[r²SCAN+rVV10] BaNb₄O₆ [P4/mmm, #123]: net spin moment = 0.00 Bohr magnetons per atom
[r²SCAN+rVV10] Cs2Te2S [Cc]: volume = 40.3 Å^3/atom
[DFT (r2SCAN)] strontium chlorite (Sr(ClO₂)₂) [Amm2, #38]: ρ = 3.15 g/cc, energy relative to the most stable decomposition products = 460 meV atom⁻¹, cohesive energy = 3.03 eV per atom [experimental value: Sr(ClO2)2 (phase not stated): density 3.23 g/cm³ (298 K)]
[r²SCANh] cubic BaNbO₃: ρ = 6.76 g/cc
[r²SCAN+D4] matlockite-type bismuth oxyiodide: lowest Γ-point optical vibrational wavenumber = 42 cm^-1, wavenumber of the highest vibrational mode at the Brillouin zone center with TO–LO splitting = 496 cm^-1, average frequency of the IR-active modes = 46 cm^-1
[DFT (PBEsol)] Th₂TlSb [R-3m, #166]: ω_ln = 8.4 meV, electron–phonon coupling constant times mean square phonon energy = 14 meV²
[DFT (r2SCAN)] Sc₆Ir₇Al₁₆ [Fm-3m, #225]: volume = 16.1 Å^3/atom
[r²SCAN+rVV10] Y₃AlC [Pm-3m, #221]: ⟨σ_abs⟩/V over the 400–700 nm band for a small sphere in H₂O = 11.8 μm² per μm³
[phonons alone in r²SCAN, at 300 K] Lu3TlN [Pm-3m]: mean free path of conduction electrons at 300 K with the r2SCAN meta-GGA = 9.3 nm
[r²SCAN+rVV10] KTe3 [Amm2]: net spin moment = 0.00 Bohr magnetons per atom
[DFT (r2SCAN)] ordered In₀.₅Al₀.₅N [Pna2₁, #33]: hydrostatic piezoelectric coefficient d_h = 0.0 pC/N, minimum principal piezoelectric strain coefficient for a field along the polar axis = -2.8 pC/N, largest shear piezoelectric strain constant = 7.4 pC/N, max. thickness-shear k² = 5.6 %
[hybrid DFT (HSE06)] scandium thiophosphate (ScPS₄) [C2/m, #12]: calculated minimum direct band gap = 2.53 eV